Calculated properties

| formula | system | method | remark | result |
|---|---|---|---|---|
| α-cristobalite SiO₂(101) surface with 4.9 Cl atoms per nm² | reaction RuO4 → RuO4 (which only trades O with the surface, and is left with no bond to it), 1.63 nm² slab cell, gas phase at 10 Pa | transition-state theory on ωB97M-V//r²SCAN+rVV10 | r2SCAN+rVV10 missed its lab check on sticking probabilities; a product has no bond to the surface, and might desorb; its electronic state is in doubt; other bonds change too; with estimated vibrations | log10(r_net / s⁻¹) per site at 150 °C, competing reactions neglected -29.9; log10(r_net / s⁻¹) per site at 250 °C, competing reactions neglected -24.1; log10(r_net / s⁻¹) per site at 350 °C, competing reactions neglected -20.2; log10(r_net / s⁻¹) per site at 450 °C, competing reactions neglected -17.4 |
| amorphous HfO₂ with 6.7×10¹⁴ OH/cm² | reaction O-H* + Y(MeCp)3 → O-Y(MeCp)2* + MeCpH (Y(MeCp)3 = tris(methylcyclopentadienyl)yttrium), 1.19 nm² slab cell, gas phase at 10 Pa | transition-state theory on r²SCAN+rVV10 | this method missed its lab check on sticking probabilities; a lower path may exist; crowded by its periodic images; one patch of a glass that a learned potential made | Arrhenius parameter Ea for the rate constant from the adsorbed state at 250 °C 0.51 eV; log10(A / s⁻¹) for the reaction from the adsorbed state at 250 °C 12.6; log k (base 10, k in s⁻¹) for the surface reaction from the adsorbed state at 250 °C 7.7 |
| monoclinic ZrO₂(1̄11) terminated by 4.5 bridging OH per nm² and carrying the product of the step O-H* + MoO₂Br₂ → O-MoO₂Br* + HBr | reaction MoO2Br* + H2 → MoHOBr(OH)*, 1.33 nm² slab cell, gas phase at 10 Pa | transition-state theory on optB88-vdW//r²SCAN+rVV10 | not checked against measurements; the product can fall back, so it assumes a further step that takes 1 s; with estimated vibrations | log10(r_net / s⁻¹) per site at 150 °C, competing reactions neglected -18.3; log10(r_net / s⁻¹) per site at 250 °C, competing reactions neglected -16.9; log10(r_net / s⁻¹) per site at 350 °C, competing reactions neglected -16.1; log10(r_net / s⁻¹) per site at 450 °C, competing reactions neglected -15.5 |
| amorphous WO3 with 4.1 OH per nm² (a model of tungsten's native oxide) | (2,4-dimethylpentadienyl)(ethylcyclopentadienyl)ruthenium adsorbed, 1.46 nm² cell | transition-state theory on r²SCAN+rVV10 | not checked against measurements; one patch of a glass that a learned potential made | Arrhenius E_des for intact molecular desorption at 250 °C 0.97 eV; log10 of the prefactor of molecular desorption in s⁻¹ at 250 °C 18.4; decadic logarithm of the molecular desorption rate constant in s⁻¹ at 150 °C 6.8; decadic logarithm of the molecular desorption rate constant in s⁻¹ at 250 °C 9.0; decadic logarithm of the molecular desorption rate constant in s⁻¹ at 350 °C 10.5; decadic logarithm of the molecular desorption rate constant in s⁻¹ at 450 °C 11.6 |
| θ-TaN(0001) slab with a complete layer of NH sitting where the next N atoms would be | reaction N-H* + MoF6 → N-MoF5* + HF, slab cell with a surface area of 0.89 nm² | r²SCAN+rVV10 | this method missed its lab check on barriers; its electronic state is in doubt | ΔETS (vs. separated reactants) -0.29 eV |
| bare Cu(111) | H2 adsorbed on a full inhibitor layer of 1,3-dimethylimidazol-2-ylidene (bound by IMe → C5H7N2* + ½ H2; 3.4 per nm²), 1.48 nm² cell | transition-state theory on rev-vdW-DF2//r²SCAN+rVV10 | r2SCAN+rVV10 missed its lab check on layers' densities and losses | decadic logarithm of the molecular desorption rate constant in s⁻¹ at 150 °C 12.6; decadic logarithm of the molecular desorption rate constant in s⁻¹ at 250 °C 12.5; decadic logarithm of the molecular desorption rate constant in s⁻¹ at 350 °C 12.5; decadic logarithm of the molecular desorption rate constant in s⁻¹ at 450 °C 12.4 |
| pristine Mo(110) | triisobutylaluminium adsorbed on a full inhibitor layer of (dimethylamino)trimethylsilane (bound by SiMe3(NMe2) → SiC5H14N* + ½ H2; 2.0 per nm²), slab cell with a surface area of 1.54 nm² | r²SCAN+rVV10 | - | shortest distance from the molecule's Al to an inhibitor's H 2.77 angstrom; vertical position of the precursor's Al atom relative to the topmost non-hydrogen atom of the unperturbed layer, positive above 1.5 angstrom; net charge of the adsorbed molecule by Bader charge analysis -0.01 e |
| bare TiC(100) | tricarbonyl(trimethylenemethane)ruthenium adsorbed, 1.21 nm² cell | r²SCAN+rVV10 | a lower, reacted state exists | Δμ per cell on adsorption (positive for positive end outward) 0.06 e Å; ΔWF upon adsorption -0.09 eV; adsorption-energy ZPE correction 0.06 eV; adsorption entropy ΔS_ads at 250 °C and 1 bar, harmonic approximation -235 J/(mol K) |
| amorphous Al2O3 with 7.2 OH per nm², carrying the product of O-H* + Mo(PhEt)2 → O-Mo(PhEt)(PhEt·H)* | reaction Mo(PhEt)(PhEt·H)* + H2 → MoH(PhEt)* + PhEt·H2, 2.22 nm² cell | rev-vdW-DF2//r²SCAN+rVV10 | not checked against measurements; one patch of a glass that a learned potential made; the slab has a lower form | reaction energy to the adsorbed products, relative to the separated reactants 0.63 eV; reaction energy from the separated reactants to the separated products 1.81 eV; gaseous product desorption energy 1.18 eV |
| wurtzite CoO(0001) with 5.7 bridging OH per nm² (a model of cobalt's native oxide), carrying the product of Mo(CO)6 → Mo(CO)5* + CO | reaction Mo(CO)5* + H2 → Mo(CO)4(H2)* + CO, slab cell with a surface area of 1.40 nm² | rev-vdW-DF2//r²SCAN+rVV10 | not checked against measurements; this method nearly closes the oxide's gap | reaction energy to the adsorbed products, relative to the separated reactants 0.20 eV; reaction energy from the separated reactants to the separated products 1.12 eV; gaseous product desorption energy 0.92 eV |
| bare Ta(110) | reaction Ru(EtCp)2 → C14H17Ru* + H* (by C-H scission; Ru(EtCp)2 = bis(ethylcyclopentadienyl)ruthenium), 1.23 nm² cell | r²SCAN+rVV10 | this method missed its lab check on barriers | ΔETS (vs. separated reactants) -3.69 eV |
| amorphous MoO₃ slab with a surface OH density of 4.1 per nm², modeling the native oxide on molybdenum | tetrakis(dimethylamido)hafnium adsorbed on a full inhibitor layer of 3-hexyne (bound by hexyne + H* → C6H11*; 2.7 per nm²), less one molecule per cell,, slab cell with a surface area of 1.46 nm² | transition-state theory on HSE06-D3(BJ)//r²SCAN+rVV10 | not checked against measurements; one patch of a glass that a learned potential made; with estimated vibrations | Arrhenius E_des for intact molecular desorption at 250 °C 0.80 eV; decadic logarithm of the molecular desorption rate constant in s⁻¹ at 150 °C 9.5; decadic logarithm of the molecular desorption rate constant in s⁻¹ at 250 °C 11.4; decadic logarithm of the molecular desorption rate constant in s⁻¹ at 350 °C 12.6 |
| TiN (100), bare | reaction TiI4 → TiI3* + I* at a full inhibitor layer of aniline (bound by aniline → C6H6N* + ½ H2; 4.5 per nm²), slab cell with a surface area of 1.78 nm² | rev-vdW-DF2//r²SCAN+rVV10 | not checked against measurements | reaction energy to the adsorbed products, relative to the separated reactants 0.85 eV |
| hydroxyl-covered hexagonal La₂O₃(0001) (OH coverage 10.0 nm⁻²) | reaction Ru(tmm)(CO)3 → RuC7H6O3* (in which the surface's O-H bond parts; Ru(tmm)(CO)3 = tricarbonyl(trimethylenemethane)ruthenium) at a full inhibitor layer of butanethiol (bound by BuSH + OH* → C4H9S* + H2O; 5.8 per nm²), less one molecule per cell,, slab cell with a surface area of 1.20 nm² | r²SCAN+rVV10 | an unconfirmed saddle; the slab has a lower form; the surface has many forms, and lower ones may exist | Bader partial charge on the reacting O atom in the transition-state structure -1.17 e; Bader partial charge on the reacting H atom in the transition-state structure 0.57 e; Bader partial charge on the reacting C atom in the transition-state structure 1.07 e |
| pristine W(110) | (cyclopentadienyl)tris(dimethylamido)hafnium adsorbed on a full inhibitor layer of aniline (bound by aniline → C6H6N* + ½ H2; 2.7 per nm²), less one molecule per cell,, slab cell with a surface area of 1.48 nm² | transition-state theory on r²SCAN+rVV10 | not checked against measurements; its electronic state is in doubt; with estimated vibrations | Arrhenius E_des for intact molecular desorption at 250 °C 1.06 eV; log10 of the prefactor of molecular desorption in s⁻¹ at 250 °C 19.1; decadic logarithm of the molecular desorption rate constant in s⁻¹ at 150 °C 6.4; decadic logarithm of the molecular desorption rate constant in s⁻¹ at 250 °C 8.9; decadic logarithm of the molecular desorption rate constant in s⁻¹ at 350 °C 10.5 |
| OH/H-terminated Si(100)-(2×1) (one of each per dimer, all OH on the same side of the dimer row) | MoCl5 adsorbed on a full inhibitor layer of (dimethylamino)trimethylsilane (bound by SiMe3(NMe2) + H* → SiC3H9* + C2H7N; 3.4 per nm²), slab cell with a surface area of 1.18 nm² | transition-state theory on optB88-vdW//r²SCAN+rVV10 | not checked against measurements; with estimated vibrations | Arrhenius E_des for intact molecular desorption at 400 °C 0.67 eV; decadic logarithm of the molecular desorption rate constant in s⁻¹ at 250 °C 10.1; decadic logarithm of the molecular desorption rate constant in s⁻¹ at 400 °C 11.6; decadic logarithm of the molecular desorption rate constant in s⁻¹ at 550 °C 12.4 |
| pristine Ru(0001) | reaction Hf(NMe2)4 → Hf(NMe2)3* + NMe2* (Hf(NMe2)4 = tetrakis(dimethylamido)hafnium) at a full inhibitor layer of phenol (bound by phenol → C6H5O* + ½ H2; 2.5 per nm²), less one molecule per cell,, slab cell with a surface area of 1.57 nm² | r²SCAN+rVV10 | not checked against measurements; the inhibitors move aside, over an unknown barrier | ΔETS (vs. separated reactants) -0.41 eV; activation barrier from the adsorbed state 0.73 eV; transition-state destabilization by the inhibitor (positive if raised), inhibited minus uninhibited surface at their respective best sites 2.79 eV; reaction energy to the adsorbed products, relative to the separated reactants -2.43 eV |
| bare WC(0001), ending in W | reaction HfCl4 → HfCl3* + Cl* at a full inhibitor layer of aniline (bound by aniline → C6H6N* + ½ H2; 3.4 per nm²), less one molecule per cell,, 0.88 nm² cell | optB88-vdW//r²SCAN+rVV10 | not checked against measurements; from a constrained structure, not a true saddle; the layer has a lower form | ΔETS (vs. separated reactants) -2.13 eV |
| GaN(0001), with OH on three in four of the top Ga atoms and H2O on the rest | reaction O-H* + HfCl4 → O-HfCl3* + HCl, 1.05 nm² cell | ωB97M-V//r²SCAN+rVV10 | r2SCAN+rVV10 missed its lab check on barriers; a lower path may exist; other bonds change too; the polar slab has an unscreened field; the slab has a lower form | ΔETS (vs. separated reactants) -1.94 eV; highest energy barrier from a minimum lying on the path itself 0.39 eV |
| disordered RuO₂ on Ru(0001) with an OH density of 3.8 nm⁻² (ruthenium native-oxide model) | reaction C5H7O2* + H2 → Hacac + H* at a full inhibitor layer of acetylacetone (enol) (bound by Hacac + OH* → C5H7O2* + H2O; 2.5 per nm²), slab cell with a surface area of 1.57 nm² | optB88-vdW//r²SCAN+rVV10 | r2SCAN+rVV10 missed its lab check on layers' densities and losses; its electronic state is in doubt; one patch of a glass that a learned potential made | activation barrier from the adsorbed state 1.34 eV; ΔETS (vs. separated reactants) 1.20 eV; reaction energy to the adsorbed products, relative to the separated reactants 0.34 eV; reaction energy from the separated reactants to the separated products 1.92 eV; ΔE, separated reactants → separated products, annealed surface 1.35 eV; gaseous product desorption energy 1.58 eV |
| bare C54-TiSi2(001) | reaction Hf(NMe2)4 → C8H23HfN4* + H* (by C-H scission; Hf(NMe2)4 = tetrakis(dimethylamido)hafnium) at a full inhibitor layer of aniline (bound by aniline → C6H6N* + H*; 4.5 per nm²), less one molecule per cell,, 1.57 nm² cell, gas at 10 Pa | transition-state theory on optB88-vdW//r²SCAN+rVV10 | not checked against measurements; other bonds change too; the inhibitors move aside, over an unknown barrier; the slab has a lower form; with estimated vibrations | log k (base 10, k in s⁻¹) for the surface reaction from the adsorbed state at 250 °C -11.0 |
| (0001) facet of wurtzite-type ZnO bearing 5.6 bridging hydroxyl (OH) groups per square nanometer | reaction O-H* + Hf(NMe2)4 → O-Hf(NMe2)3* + HNMe2 (Hf(NMe2)4 = tetrakis(dimethylamido)hafnium) at a full inhibitor layer of aniline (bound by aniline + OH* → C6H6N* + H2O; 4.9 per nm²), 1.44 nm² slab cell, gas phase at 10 Pa | transition-state theory on r²SCAN+rVV10 | not checked against measurements; from a constrained structure, not a true saddle; the polar slab has an unscreened field; with estimated vibrations | Arrhenius parameter Ea for the rate constant from the adsorbed state at 250 °C 6.46 eV; log10(A / s⁻¹) for the reaction from the adsorbed state at 250 °C 7.7; log k (base 10, k in s⁻¹) for the surface reaction from the adsorbed state at 250 °C -54.5; log10 of the reactive sticking coefficient at 250 °C -68.1 |
| pristine Ir(111) | reaction Ru(EtCp)2 → Ru(EtCp)* + EtCp* (Ru(EtCp)2 = bis(ethylcyclopentadienyl)ruthenium) at a full inhibitor layer of aniline (bound by aniline → aniline*; 1.3 per nm²), less one molecule per cell,, 1.59 nm² slab cell, gas phase at 10 Pa | transition-state theory on rev-vdW-DF2//r²SCAN+rVV10 | not checked against measurements; from a constrained structure, not a true saddle; with estimated vibrations | log10(r_net / s⁻¹) per site at 150 °C, competing reactions neglected 4.2; log10(r_net / s⁻¹) per site at 250 °C, competing reactions neglected 4.1; log10(r_net / s⁻¹) per site at 350 °C, competing reactions neglected 4.1 |
| pristine Co(0001) | tricarbonyl(trimethylenemethane)ruthenium adsorbed on a full inhibitor layer of butylphosphonic acid (bound by BuPO3H2 → PC4H10O3* + ½ H2; 5.4 per nm²), less one molecule per cell,, slab cell with a surface area of 1.47 nm² | r²SCAN+rVV10 | - | shortest H(molecule)–H(inhibitor) distance 2.22 angstrom; vertical position of the precursor's Ru atom relative to the topmost non-hydrogen atom of the unperturbed layer, positive above 1.8 angstrom; net charge of the adsorbed molecule by Bader charge analysis -0.01 e |
| W native oxide (a-WO₃ model, OH coverage 4.1 nm⁻²) versus a-SiO₂ (OH coverage 4.1 nm⁻²) | initial uptake of bis(ethylbenzene)molybdenum with no inhibitor, precursor partial pressure 10 Pa | transition-state theory on r²SCAN+rVV10 (no better than guessing on published processes) | this method missed its lab check on sticking probabilities; first steps on ideal surfaces, not a film's selectivity; one patch of a glass that a learned potential made; the limits are for a further step that takes 1 s or no time; the slab has a lower form; this approach missed its lab check on selectivity; uptake on SiO2 is rough; uptake on oxidised W is rough | lower limit of log10 of the uptake rate on oxidised W over that on SiO₂ at 150 °C 5.9; lower limit of log10 of the uptake rate on oxidised W over that on SiO₂ at 250 °C 3.4; lower limit of log10 of the uptake rate on oxidised W over that on SiO₂ at 350 °C 2.6; upper limit of the base-10 logarithm of the uptake rate on oxidised tungsten relative to SiO₂ at 150 °C 7.4; upper limit of the base-10 logarithm of the uptake rate on oxidised tungsten relative to SiO₂ at 250 °C 9.7; upper limit of the base-10 logarithm of the uptake rate on oxidised tungsten relative to SiO₂ at 350 °C 8.1 |